Formula; Space group; Theory; Heat of formation [eV per atom]
Al₄In₃P₂As₅; Cm, No. 8; N12; -0.27
Cu₃Ca₃AsPSb; P6̄2c, No. 190; DFT (r2SCAN); -0.81